Computed values

We ran DFT (PBEsol) on orthorhombic ZrTaNb₂N₄ (space group Pmm2) ((001) plane strained biaxially by -3%) and found that its calculated band gap is 0.00 eV.
When trigonal EuCd₂PSb (space group P3m1) is calculated with DFT (PBEsol), the density is 6.993 g/cm³, the mean distance to the nearest neighbour is 2.790 Å, the lattice constant a is 4.490 Å, the lattice constant c is 7.201 Å and the mean distance from the Eu site to its 12 nearest neighbours is 3.411 Å.
We ran DFT-LDA on hexagonal AlB₅N₆ (space group P-62m) (uniaxial [1-100] strain of +1.5%) and found that its volume is 9.4 Å³ per atom.
We ran DFT (PBEsol) on MnFe2 (space group P-3m1) (-1.5% biaxial strain in the (0001) plane) and found that its calculated band gap is 0.00 eV.